Computed values

When an O vacancy in amorphous In-Zn oxide (In:Zn = 5:1) (mean over samples, Fermi level at the conduction band minimum, against ½O2) is calculated with hybrid DFT (HSE06) (remark: a learned potential made the glass; not checked against measurements), the sum of the lowest formation energy and the long-range migration barrier, charge +2 is 2.21 eV.
We ran HISS on vacant O site in amorphous In–Ga–Zn oxide (In:Ga:Zn = 3:2:1) (mean over samples, Fermi level at the conduction band minimum, against ½O2) (remark: a learned potential made the glass; not checked against measurements) and found that its sum of the lowest formation energy and the long-range migration barrier, charge +2 is 4.41 eV.